A-type La$_2$O$_3$, titanium replacing lanthanum, total magnetic moment 1 μB for q = +2 and 0 μB for q = +1 | HSE06 (remark: the host also self-traps holes; such energies were too low in their lab check) | vertical hole photoionization energy of the defect in charge state +2 1.72 eV